DFT results

Formula	Symmetry	Case	Method	Electron work function [eV]
Ti2AgAl3	P3m1	(11-20) surface, 8.7 Å film	rVV10	3.93
(11-20)-oriented rhombohedral scandium indium sulfide Sc2In2S surface	R-3m	3.5 Å thick	r²SCAN+SOC	3.76